Relaxed structures from a DFT study of AlI3 adsorbed on Al/Rh-terminated RhAl(110) precovered with 4.9 I per nm²

They can include metastable forms and reference structures, such as a clean host or a free molecule. Learned potentials proposed many of the starting structures, and made any amorphous part.

A slab (Al33I8Rh32), relaxed in rev-vdW-DF2 with the first 32 atoms held:
73
Lattice="10.3569 0 0 -3.4523 9.7646 0 0 0 27.5" pbc="T T F"
Rh 0.863 1.221 6
Al 3.452 1.221 6
Rh 6.042 1.221 6
Al 8.631 1.221 6
Al 0 3.662 6
Rh 2.589 3.662 6
Al 5.178 3.662 6
Rh 7.768 3.662 6
Rh -0.863 6.103 6
Al 1.726 6.103 6
Rh 4.315 6.103 6
Al 6.905 6.103 6
Al -1.726 8.544 6
Rh 0.863 8.544 6
Al 3.452 8.544 6
Rh 6.042 8.544 6
Al 0 0 8.114
Rh 2.589 0 8.114
Al 5.178 0 8.114
Rh 7.768 0 8.114
Rh -0.863 2.441 8.114
Al 1.726 2.441 8.114
Rh 4.315 2.441 8.114
Al 6.905 2.441 8.114
Al -1.726 4.882 8.114
Rh 0.863 4.882 8.114
Al 3.452 4.882 8.114
Rh 6.042 4.882 8.114
Rh -2.589 7.324 8.114
Al 0 7.324 8.114
Rh 2.589 7.324 8.114
Al 5.179 7.324 8.114
Rh 0.865 1.212 10.216
Al 3.442 1.201 10.242
Rh 6.045 1.226 10.195
Al 5.194 3.643 10.244
Al 0.006 3.667 10.235
Rh 2.587 3.656 10.207
Rh 7.765 3.658 10.199
Rh -0.861 6.105 10.204
Al 1.734 6.088 10.223
Rh 4.327 6.101 10.193
Al 6.895 6.122 10.216
Rh 0.867 8.54 10.196
Al 3.45 8.552 10.216
Rh 6.026 8.571 10.2
Al 8.635 1.235 10.265
Al -1.741 8.545 10.251
Rh 6.099 4.886 12.235
Rh 2.56 7.33 12.213
Rh 7.725 7.311 12.247
Rh 7.743 0.016 12.32
Rh 4.349 2.345 12.263
Rh -0.804 2.458 12.266
Al 3.556 4.805 12.317
Rh 0.904 4.868 12.296
Al 8.607 4.903 12.324
Rh -0.922 9.726 12.277
Al 1.732 2.41 12.419
Al 0.008 7.284 12.361
Al 5.128 7.398 12.384
Al 1.755 9.732 12.399
Al 10.31 0.022 12.674
Al 6.896 2.438 12.651
I 2.584 5.979 14.547
I -0.527 4.015 14.575
I 6.416 6.288 14.597
I 3.172 2.319 14.747
I -0.428 8.364 14.748
Al 7.698 0.13 14.787
I 10.214 0.265 15.609
I 6.75 2.496 15.6
I 3.268 8.564 16.793

A slab (Al33I8Rh32), relaxed in rev-vdW-DF2 with the first 32 atoms held:
73
Lattice="10.3569 0 0 -3.4523 9.7646 0 0 0 27.5" pbc="T T F"
Rh 0.863 1.221 6
Al 3.452 1.221 6
Rh 6.042 1.221 6
Al 8.631 1.221 6
Al 0 3.662 6
Rh 2.589 3.662 6
Al 5.178 3.662 6
Rh 7.768 3.662 6
Rh -0.863 6.103 6
Al 1.726 6.103 6
Rh 4.315 6.103 6
Al 6.905 6.103 6
Al -1.726 8.544 6
Rh 0.863 8.544 6
Al 3.452 8.544 6
Rh 6.042 8.544 6
Al 0 0 8.114
Rh 2.589 0 8.114
Al 5.178 0 8.114
Rh 7.768 0 8.114
Rh -0.863 2.441 8.114
Al 1.726 2.441 8.114
Rh 4.315 2.441 8.114
Al 6.905 2.441 8.114
Al -1.726 4.882 8.114
Rh 0.863 4.882 8.114
Al 3.452 4.882 8.114
Rh 6.042 4.882 8.114
Rh -2.589 7.324 8.114
Al 0 7.324 8.114
Rh 2.589 7.324 8.114
Al 5.179 7.324 8.114
Rh 0.856 1.237 10.192
Al 3.444 1.225 10.236
Rh 6.054 1.208 10.202
Al 8.635 1.225 10.223
Al 0.024 3.66 10.237
Rh 2.598 3.651 10.194
Rh 7.735 3.673 10.218
Rh -0.874 6.124 10.199
Al 1.734 6.102 10.209
Rh 4.332 6.097 10.206
Al -1.738 8.549 10.229
Al 3.459 8.525 10.222
Rh 6.081 8.518 10.22
Rh 0.861 8.553 10.191
Al 5.166 3.649 10.254
Al 6.903 6.099 10.283
Rh -0.806 2.423 12.244
Rh 0.946 4.885 12.233
Rh 2.601 7.269 12.228
Rh -0.88 9.729 12.223
Rh 4.304 9.744 12.217
Al 10.329 0.052 12.343
Rh 4.254 2.406 12.268
Al -1.65 4.847 12.294
Al -0.005 7.341 12.345
Al 6.892 2.401 12.408
Al 3.465 4.838 12.376
Rh 6.034 4.868 12.36
Rh 7.794 7.231 12.441
Al 5.195 7.327 12.4
Al 1.755 9.704 12.386
Al 1.711 2.48 12.891
Al 7.248 5.864 14.484
I 1.165 6.404 14.606
I -2.075 8.983 14.58
I 4.831 1.093 14.744
I 8.465 2.969 14.719
I 4.504 8.691 14.765
I 4.824 4.8 15.007
I 1.64 2.712 15.6
I 7.98 6.113 16.922

A slab (Al33I8Rh32), relaxed in rev-vdW-DF2 with the first 32 atoms held:
73
Lattice="10.3569 0 0 -3.4523 9.7646 0 0 0 27.5" pbc="T T F"
Rh 0.863 1.221 6
Al 3.452 1.221 6
Rh 6.042 1.221 6
Al 8.631 1.221 6
Al 0 3.662 6
Rh 2.589 3.662 6
Al 5.178 3.662 6
Rh 7.768 3.662 6
Rh -0.863 6.103 6
Al 1.726 6.103 6
Rh 4.315 6.103 6
Al 6.905 6.103 6
Al -1.726 8.544 6
Rh 0.863 8.544 6
Al 3.452 8.544 6
Rh 6.042 8.544 6
Al 0 0 8.114
Rh 2.589 0 8.114
Al 5.178 0 8.114
Rh 7.768 0 8.114
Rh -0.863 2.441 8.114
Al 1.726 2.441 8.114
Rh 4.315 2.441 8.114
Al 6.905 2.441 8.114
Al -1.726 4.882 8.114
Rh 0.863 4.882 8.114
Al 3.452 4.882 8.114
Rh 6.042 4.882 8.114
Rh -2.589 7.324 8.114
Al 0 7.324 8.114
Rh 2.589 7.324 8.114
Al 5.179 7.324 8.114
Rh 0.864 1.219 10.191
Rh 6.043 1.22 10.198
Al 8.624 1.218 10.24
Al 0 3.662 10.248
Rh 2.591 3.661 10.191
Al 5.183 3.658 10.235
Rh 7.767 3.657 10.203
Rh -0.859 6.105 10.203
Al 1.726 6.11 10.239
Rh 4.322 6.099 10.198
Al -1.721 8.541 10.235
Rh 0.864 8.543 10.198
Al 3.459 8.54 10.226
Rh 6.048 8.539 10.197
Al 3.455 1.218 10.266
Al 6.917 6.094 10.264
Rh 2.616 7.351 12.247
Rh 4.298 9.731 12.247
Rh -0.813 2.384 12.263
Rh 4.386 2.445 12.289
Rh 6.054 4.815 12.276
Rh 0.934 4.853 12.263
Rh -2.522 7.335 12.276
Rh -0.844 9.696 12.289
Al 5.146 0.023 12.375
Al 10.331 0.015 12.369
Al 1.766 2.413 12.377
Al 3.43 4.902 12.369
Al 8.624 4.887 12.401
Al 5.268 7.26 12.373
Al 6.953 2.412 12.455
Al 0.044 7.287 12.455
I 4.733 3.943 14.628
I -2.141 8.872 14.628
I 3.913 8.211 14.726
I 8.528 2.436 14.81
I 0.534 5.788 14.81
I 7.091 5.974 17.05
Al 5.065 7.39 17.447
I 3.003 6.203 18.192
I 5.468 9.732 18.203

A slab (Al32I5Rh32), relaxed in rev-vdW-DF2 with the first 32 atoms held:
69
Lattice="10.3569 0 0 -3.4523 9.7646 0 0 0 27.5" pbc="T T F"
Rh 0.863 1.221 6
Al 3.452 1.221 6
Rh 6.042 1.221 6
Al 8.631 1.221 6
Al 0 3.662 6
Rh 2.589 3.662 6
Al 5.178 3.662 6
Rh 7.768 3.662 6
Rh -0.863 6.103 6
Al 1.726 6.103 6
Rh 4.315 6.103 6
Al 6.905 6.103 6
Al -1.726 8.544 6
Rh 0.863 8.544 6
Al 3.452 8.544 6
Rh 6.042 8.544 6
Al 0 0 8.114
Rh 2.589 0 8.114
Al 5.178 0 8.114
Rh 7.768 0 8.114
Rh -0.863 2.441 8.114
Al 1.726 2.441 8.114
Rh 4.315 2.441 8.114
Al 6.905 2.441 8.114
Al -1.726 4.882 8.114
Rh 0.863 4.882 8.114
Al 3.452 4.882 8.114
Rh 6.042 4.882 8.114
Rh -2.589 7.324 8.114
Al 0 7.324 8.114
Rh 2.589 7.324 8.114
Al 5.179 7.324 8.114
Rh 0.866 1.223 10.208
Al 3.449 1.214 10.241
Rh 6.043 1.223 10.197
Al 8.631 1.22 10.238
Rh 2.588 3.65 10.201
Rh 7.766 3.659 10.197
Rh -0.856 6.095 10.18
Al 1.734 6.097 10.222
Rh 4.326 6.107 10.201
Al 6.91 6.106 10.241
Al -1.723 8.541 10.224
Rh 0.873 8.54 10.181
Rh 6.04 8.54 10.208
Al 0.006 3.653 10.271
Al 5.184 3.658 10.258
Al 3.461 8.541 10.269
Rh -2.515 7.302 12.243
Rh -0.82 9.701 12.243
Rh 7.829 0.005 12.291
Rh 4.348 2.359 12.277
Rh 9.507 2.377 12.292
Al 3.523 4.832 12.334
Rh 0.935 4.896 12.27
Rh 6.13 4.878 12.278
Rh 2.6 7.254 12.271
Al 6.87 2.465 12.419
Al -1.664 4.848 12.365
Al 0.01 7.316 12.361
Al -3.425 9.745 12.367
Al 1.778 9.718 12.365
Al 1.705 2.452 12.489
Al 5.16 7.338 12.488
I -2.044 8.764 14.639
I 8.293 1.456 14.67
I 1.406 6.324 14.653
I 3.305 2.504 14.817
I 5.641 5.811 14.818
